formula; space group; system; functional; calculated band gap [eV]
Cs5AuAs2; R-3m; -; HSE; 1.34
MoBa3O6; C2/m, monoclinic; (010) slab, 6.0-Å-thick slab; HISS; 4.14
MgTaPt2; P4/mmm; (110) surface, 10.1 Å film; HSE; 0.00
PdAg2ScIn2; I4/mmm, tetragonal; -; HSE; 0.00